compound, symmetry, method, result
orthorhombic SnIn2As3, #44, r2SCAN+rVV10, ε_2^inter(0.5 eV) 2.8; ε_2^inter(0.75 eV) 4.3; ε_2^inter(1 eV) 10; ε_2^inter(1.25 eV) 2.7; ε_2^inter(1.5 eV) 2.0; ε_2^inter(2 eV) 6.1
Pa3Be2Si4, C2/m, r2SCAN, ε_2^inter(3 eV) 18; ε_2^inter(5 eV) 10
La5Ru2Bi, I4/mcm, r2SCAN, ε_2^inter(3 eV) 16; ε_2^inter(5 eV) 7.8
NaSn2Sb2, R-3m, r2SCAN+rVV10, ε_2^inter(0.5 eV) 2.1; ε_2^inter(0.75 eV) 13; ε_2^inter(1 eV) 21; ε_2^inter(1.25 eV) 7.3; ε_2^inter(1.5 eV) 11; ε_2^inter(2 eV) 19